When Rb2Te [P6_3/mmc] (at 3 GPa) is calculated with vdW-DF-cx, the hole conductivity effective mass (directional harmonic mean) is 0.393 m_e.
When SrBaOTe [P4/mmm] is calculated with MS2 (remark: doubtful), the hole conductivity effective mass (directional harmonic mean) is 1.088 m_e.
When GaSiTaO6 [P42nm] (at 7.5 GPa) is calculated with DFT (PBE), the hole conductivity effective mass (directional harmonic mean) is 1.678 m_e.
When 2H-MoTe2 [P63/mmc] is calculated with r2SCAN+rVV10, the hole conductivity effective mass (directional harmonic mean) is 1.348 m_e.
We ran DFT (LDA) on Mg3S2Se [P-6m2] and found that its hole conductivity effective mass (directional harmonic mean) is 0.514 m_e.
We ran DFT (PBE) on SnTiPbSrO6 [R3m] (-0.75% uniaxial strain along [0001]) (remark: doubtful) and found that its hole conductivity effective mass (directional harmonic mean) is 1.350 m_e.
We ran DFT (PBE) on HgPb4SeTe4 [R3m] and found that its hole conductivity effective mass (directional harmonic mean) is 0.517 m_e.
When Al4P3As [Amm2] is calculated with DFT (r2SCAN), the hole conductivity effective mass (directional harmonic mean) is 0.325 m_e.
When Na4I3Cl [Pm-3m] is calculated with PBE+D3, the hole conductivity effective mass (directional harmonic mean) is 0.894 m_e.
We ran SCAN on PbNa2O2 [C2/c] (on the lattice of Ag2PbO2) and found that its hole conductivity effective mass (directional harmonic mean) is 1.474 m_e.
When a sheet of PtPdS4 (-1.5% biaxial strain in its plane) is calculated with rev-vdW-DF2 (remark: doubtful), the hole conductivity effective mass (directional harmonic mean) is 2.308 m_e.
When HfZrGe2O8 [I-4] (+1% uniaxial strain along [110]) is calculated with DFT (PBE) (remark: doubtful), the hole conductivity effective mass (directional harmonic mean) is 1.465 m_e.
We ran DFT (PBEsol) on Mg4GeSiO8 [P3m1] (-0.8% uniaxial strain along [0001]) and found that its hole conductivity effective mass (directional harmonic mean) is 3.447 m_e, its strain energy E_s is 0.701 meV atom⁻¹ and its uniaxial stress σ (positive in tension) is -2.395 GPa.
We ran DFT (PBEsol) on KNa2AsO4 [I-42m] (on the lattice of KAg2AsO4) and found that its hole conductivity effective mass (directional harmonic mean) is 3.731 m_e, its modulus of rigidity (Hill average) is 21.97 GPa, its polycrystalline Young's modulus (Hill) is 55.98 GPa, its C11 is 94.56 GPa and its C12 is 11.70 GPa.
We ran DFT (PBE) on Zn2Mg3O5 [C2/m] (+1.6% biaxial strain in the (001) plane, other dimensions held) (remark: doubtful) and found that its hole conductivity effective mass (directional harmonic mean) is 0.996 m_e.
When MgZn5O6 [R3] is calculated with vdW-DF-cx, the hole conductivity effective mass (directional harmonic mean) is 0.582 m_e.